Simulation summary

Crystal, Method, Remark, Result
"interface between Ru2Si and Si(111), with segregated Sn", r²SCAN, -, interfacial energy per unit area (γ_int) 0.30 J m⁻²
interface between HfW2 and InAlAs2(110), r²SCAN with HSE06 band edges, this method failed its lab check, n-type barrier height 0.37 eV; p-type barrier height 0.99 eV